According to DFT-PBEsol, the neutral V_K defect in K2SbNbO6 (Pmm2) (40-atom supercell, referenced to the pure elements) has an E_f of 4.5 eV.